Calculated properties

Mg on Si's site next to N on O's site in α-quartz SiO2 (P3221) (charge -1, spin 1, about C1 symmetry, nucleus: O with 1 Si at 1.56 Å and 1 Mg at 1.86 Å, 2.85 Å from the atom with the most spin) was studied in r²SCAN on HSE06 geometries, where its quadrupole coupling eQVzz/h of ¹⁷O equals -2.22 MHz and its net spin on the atom (in its Voronoi cell) equals 0.054 electrons.
Within PBEsol on HSE06 geometries, a nitrogen substitutional on oxygen neighboring an interstitial hydrogen atom in m-hafnium oxide (charge +1, spin 1/2, on the O site with 3 Hf at a mean 2.08 Å, about C1 symmetry, nucleus: O with 3 Hf at 2.05 to 2.16 Å, 2.5 Å from the atom with the most spin) (remark: this charge is never the stable one; the sign means little, as η is near 1) is found to have a quadrupole coupling eQVzz/h of ¹⁷O of 1.25 MHz.